Computed values

formula, symmetry, case, method, remark, result
rutile TiO2, -, "(100) film at +1% biaxial strain, space group Pnn2, the ideal rutile cell's axes, single domain at 0 K and fixed strain", GGA-PBEsol, "the same calculation in r2SCAN+rVV10 missed its lab check; functionals disagree on whether it's polar; the cell is polar, so this may be a frozen ferroelectric's response; undoped rutile TiO2 comes out much too soft", large-signal out-of-plane permittivity over ±1 MV/cm 299; induced OOP polarization at a bias field of 1 MV/cm 26.41 μC/cm2; dielectric energy storage density under a field of 1 MV/cm perpendicular to the film 11.46 J/cm³
gas-phase reaction e + Co(SiCl3) → SiCl3⁺ + Co + 2e, -, -, B2GP-PLYP-D3(BJ)//ωB97X-D3(BJ), not checked against measurements, thermodynamic energy threshold E_thr at 0 K 10.53 eV
unimolecular gas-phase decomposition of C2F5I to CF2I + CF3, -, parent molecule: pentafluoroiodoethane, B2GP-PLYP-D3(BJ)//ωB97X-D3(BJ), not checked against measurements, bond dissociation energy (BDE) at 0 K 3.74 eV
amorphous MoO3 with 4.1 OH per nm² (a model of molybdenum's native oxide) versus amorphous SiO2 with 4.1 OH per nm², -, "initial uptake of HfCl4 after the inhibitor 3-hexyne (100 Pa; a layer with a one-molecule gap in each cell wherever it stays), precursor at 10 Pa", transition-state theory on rev-vdW-DF2//r2SCAN+rVV10 (no better than guessing on published processes), "this method missed its lab check on sticking probabilities; first steps on ideal surfaces, not a film's selectivity; one patch of a glass that a learned potential made; the slab has a lower form; this approach missed its lab check on selectivity; uptake on oxidised Mo is rough", "log10 of the uptake rate ratio, surface-oxidized Mo versus SiO2, 150 °C -0.1; log10 of the uptake rate ratio, surface-oxidized Mo versus SiO2, 250 °C 0.0; log10 of the uptake rate ratio, surface-oxidized Mo versus SiO2, 350 °C 0.2"
a-InGaZnO4 model prepared by cooling at 270 K/ps, -, "O atom (bonded to 2 In and 2 Zn; 3.83 Å from the defect) at an O vacancy (charge 0; the missing O was bonded to 1 In, 1 Ga and 1 Zn; nearest metals Ga at 1.6 Å, In at 2.4 Å, Zn at 2.5 Å, Zn at 2.8 Å and In at 3.0 Å)", r²SCAN, not checked against measurements; a learned potential made the glass; it may ionize in a larger cell; with the core hole its sign may differ, "initial-state chemical shift of the O 1s binding energy from its mean in the defect-free film 0.14 eV; initial-state contribution to the O 1s binding energy shift, referenced to the same atom with no defect present 0.06 eV"
bare Cu(111), -, "reaction HfCp(NMe2)3 → Hf(C5H5)(NMe2)2* + NMe2* (HfCp(NMe2)3 = (cyclopentadienyl)tris(dimethylamido)hafnium) at a full inhibitor layer of butyl(dimethylamino)dimethylsilane (bound by SiMe2(nBu)(NMe2) → SiC8H20N* + ½ H2; 1.3 per nm²), 1.48 nm² cell, gas at 10 Pa", transition-state theory on optB88-vdW//r2SCAN+rVV10, "not checked against measurements; the inhibitors move aside, over an unknown barrier; with estimated vibrations", "log k (base 10, k in s⁻¹) for the surface reaction from the adsorbed state at 250 °C -7.3"
Pt, Fm-3m, -, GGA-PBEsol, not checked against measurements, area-normalized bulk ballistic conductance G_bal/A along [10-1] at 300 K 2.14 ×10¹⁵ S/m²
CN on Te's site in free-standing monolayer 2H-MoTe2, -, -, dielectric-dependent range-separated hybrid r2SCAN, such values missed their lab check, (+1/0) CTL above the VBM 1.06 eV; (+1/0) CTL below the CBM 0.85 eV; defect level ε(+1/0) with respect to the vacuum level -4.34 eV; (0/-1) CTL above the VBM 1.58 eV; (0/-1) CTL below the CBM 0.32 eV; defect level ε(0/-1) with respect to the vacuum level -3.81 eV